DFT results

r²SCAN molecular dynamics gives a recoiling O atom in Al2O3 (corundum structure, bonded to 4 Al, 190-atom cell at 0 K, kicked along [0.96 -1 0.04 0.74], 29° from pointing at a bonded neighbour, on a line that passes 0.8 Å from the O atom 2.6 Å ahead) (remark: this method missed its lab check in oxides; from the kinematics of one head-on collision with a free atom) a minimum Xe ion energy to give the threshold recoil (for any lasting damage) of 116 eV and a minimum electron energy to give the threshold recoil (for any lasting damage) of 260 keV.
r²SCAN molecular dynamics predicts that a recoil event initiated on the nitrogen sublattice of N4 Si3 (β-Si3N4 type, primary knock-on atom on a 3-fold axis with 3 bonds to Si, simulation cell of 182 atoms at 0 K, initial velocity along [0.03 -0.27 0.24 1], at 41° to the vector to a bonded neighbour, aimed 0.9 Å off the N atom 2.7 Å ahead) (remark: not checked against measurements; from the kinematics of one head-on collision with a free atom) has a minimum Xe ion energy to give the threshold recoil (for any lasting damage) of 47.1 eV and a minimum electron energy to give the threshold recoil (for any lasting damage) of 95.7 keV.